Computed values

crystal & space group & functional & low-frequency dielectric constant \\
\hline
MoHgO$_4$ & #15 & GGA-PBEsol & 12.9 \\